BEEF-vdW predicts that a H_i center in Ga6HfDy in Fm-3m (remark: 4f moments left out) has a binding energy of an extra hydrogen atom to the host lattice of -1.00 eV, a relaxation volume of one H interstitial of 6.0 Å³ and a change in total magnetic moment of the cell on adding one H atom of 0.00 Bohr magnetons.
DFT (r2SCAN) predicts that a H_i center in Al6AcBa in Pmma has a binding energy of an extra hydrogen atom to the host lattice of 0.54 eV, a relaxation volume of one H interstitial of -0.8 Å³ and a change in total magnetic moment of the cell on adding one H atom of 0.00 Bohr magnetons.
DFT (r2SCAN) gives interstitial H in Y3Pd13Sb2 in P4/mmm a binding energy of an extra hydrogen atom to the host lattice of 0.14 eV, a relaxation volume of one H interstitial of 2.5 Å³ and a change in total magnetic moment of the cell on adding one H atom of 0.00 Bohr magnetons.
DFT (r2SCAN) predicts that a H_i center in Ni3Gd5 in P-1 has a binding energy of an extra hydrogen atom to the host lattice of 0.87 eV, a relaxation volume of one H interstitial of -4.3 Å³ and a change in total magnetic moment of the cell on adding one H atom of -0.87 Bohr magnetons.
DFT (r2SCAN) predicts that a H_i center in Ga11As9Te2 in P3m1 has a binding energy of an extra hydrogen atom to the host lattice of 0.08 eV, a relaxation volume of one H interstitial of 39.6 Å³ and a change in total magnetic moment of the cell on adding one H atom of 0.00 Bohr magnetons.
DFT (r2SCAN) gives a H_i center in Ni2MgHo2 in P4/mbm (remark: 4f moments left out) a binding energy of an extra hydrogen atom to the host lattice of 0.58 eV, a relaxation volume of one H interstitial of -1.3 Å³ and a change in total magnetic moment of the cell on adding one H atom of 0.00 Bohr magnetons.
DFT (r2SCAN) predicts that a H_i center in NbSiP in P4/nmm has a binding energy of an extra hydrogen atom to the host lattice of -1.26 eV, a relaxation volume of one H interstitial of 5.6 Å³ and a change in total magnetic moment of the cell on adding one H atom of 0.00 Bohr magnetons.
DFT (r2SCAN) gives a H_i center in L12 scandium trialuminide a binding energy of an extra hydrogen atom to the host lattice of -0.73 eV, a relaxation volume of one H interstitial of 3.5 Å³ and a change in total magnetic moment of the cell on adding one H atom of 0.00 Bohr magnetons.
DFT (r2SCAN) predicts that a H_i center in ZrUB24 in R-3m has a binding energy of an extra hydrogen atom to the host lattice of -1.29 eV, a relaxation volume of one H interstitial of 2.5 Å³ and a change in total magnetic moment of the cell on adding one H atom of 0.05 Bohr magnetons.
DFT (r2SCAN) predicts that a H_i center in Al4ThSmPr in Imm2 (remark: 4f moments left out) has a binding energy of an extra hydrogen atom to the host lattice of 0.95 eV, a relaxation volume of one H interstitial of -0.4 Å³ and a change in total magnetic moment of the cell on adding one H atom of -0.98 Bohr magnetons.
DFT (r2SCAN) gives a H_i center in Cu2Y in Imma a binding energy of an extra hydrogen atom to the host lattice of 0.17 eV, a relaxation volume of one H interstitial of 1.7 Å³ and a change in total magnetic moment of the cell on adding one H atom of 0.00 Bohr magnetons.
DFT (r2SCAN) gives a H_i center in Pt6Zr7Lu3 in Amm2 a binding energy of an extra hydrogen atom to the host lattice of 0.90 eV, a relaxation volume of one H interstitial of 0.7 Å³ and a change in total magnetic moment of the cell on adding one H atom of 0.00 Bohr magnetons.